formula	case	theory	remark	O K-edge XANES onset energy at σ = 0.25 Mb [eV]	centroid energy of the O K-edge absorption spectrum between 528 and 548 eV [eV]	O K-edge XANES peak energy (peak 1 of 2) [eV]	hν at the 2nd of 2 O K-edge absorption maxima [eV]
reduced-density amorphous InGaZnO4 (ρ = 4.75 g cm⁻³)	O atom (neighbours Ga at 1.94 Å (which has 4 O), Zn at 2.07 Å (4 O), In at 2.08 Å (4 O), Zn at 2.18 Å (4 O)), pristine, quenched model 8, 1 eV broadening, energies calibrated against the measured ZnO peak	r²SCAN with half a core hole	such values missed their lab check; a learned potential made the glass	531.28	538.65	536.0	541.9